InGaZnO4 (amorphous, low density, 5.24 g/cm³), H atom (neighbours Zn at 1.57 Å (which has 2 O), In at 2.08 Å (4 O); nearest O at 2.75 and 2.81 Å) at an O vacancy with one H 3.8 Å away (charge 0; as H on metal; the missing O was bonded to 1 In and 2 Zn; the metals nearest to the vacant site are Zn at 1.8 Å, In at 1.9 Å, Zn at 2.1 Å, Zn at 2.5 Å and Zn at 3.2 Å) by LAK on r²SCAN geometries (remark: not checked against measurements; a learned potential made the glass; this form is never the stable one in HSE06) → one-third of the trace of the ¹H hyperfine tensor 4.1 MHz, ¹H HFCC (smallest-magnitude principal component) 3.3 MHz, intermediate-magnitude principal value of the ¹H hyperfine tensor 3.6 MHz, principal ¹H hyperfine coupling constant of greatest magnitude 5.4 MHz
amorphous Ga-Zn oxide (Ga:Zn = 5:1), H atom (neighbours Ga at 1.54 Å (which has 3 O), Zn at 2.23 Å (4 O); nearest O at 2.63 and 2.66 Å) at an O vacancy holding one H (charge 0; as H on metal; the missing O was bonded to 2 Ga and 1 Zn; nearest metals Ga at 1.6 Å, Zn at 2.1 Å, Ga at 2.8 Å, Ga at 3.1 Å and Ga at 3.2 Å) by HSE06 on r²SCAN geometries (remark: not checked against measurements; a learned potential made the glass; this form is never the stable one in HSE06) → one-third of the trace of the ¹H hyperfine tensor 4.7 MHz, ¹H HFCC (smallest-magnitude principal component) 3.5 MHz, intermediate-magnitude principal value of the ¹H hyperfine tensor 3.9 MHz, principal ¹H hyperfine coupling constant of greatest magnitude 6.7 MHz